Calculated properties

B1 CaPo, absolute temperature 600 K
functional: r2SCAN+rVV10
κ_L: 4.0 W/(m·K)
lattice thermal conductivity without isotope scattering: 4.0 W/(m·K)
phonon thermal conductivity for a grain size of 100 nm: 2.7 W/(m·K)
lattice thermal diffusivity: 3.4 mm²/s
C_V per unit volume: 1.20 MJ/(m³ K)
heat-capacity-weighted mean anharmonic linewidth relative to frequency (%): 4.5

Pb5Zr4TiO15 (space group Cm)
functional: r²SCAN
E_hull: 34 meV/atom
atomization energy per atom: 6.04 eV per atom
crystal density: 7.80 g/cm³
formation enthalpy with spin-orbit coupling: -2.609 eV per atom

Zr3Pd4Bi2Sb2 (space group I-42m, No. 121)
functional: r2SCAN with spin–orbit coupling
remark: The undoped crystal's own electrons and holes change the coefficient by 10 μV/K or more up to 10¹⁸ per cm³ at 600 K and up to 10¹⁹ at 900 K, and the second set's often at heavier doping and lower temperature too. Those values, of which some even have their sign reversed, hang on the gap, and on giving electrons and holes the same relaxation time. HSE06 gives these bands a gap of 0.58 eV
σ_a/τ (undoped, 300 K): 0.00026 ×10¹⁸ per Ω m s
σ_a/τ (undoped, 600 K): 0.066 ×10¹⁸ per Ω m s
σ_a/τ (undoped, 900 K): 0.54 ×10¹⁸ per Ω m s
intrinsic σ/τ along c at 300 K: 5.1e-05 ×10¹⁸ per Ω m s
intrinsic σ/τ along c at 600 K: 0.022 ×10¹⁸ per Ω m s
intrinsic σ/τ along c at 900 K: 0.29 ×10¹⁸ per Ω m s

r-BS (space group R-3m, No. 166)
functional: r2SCAN+rVV10
B-projected mean phonon frequency: 662 cm^-1
S-projected mean phonon frequency: 344 cm^-1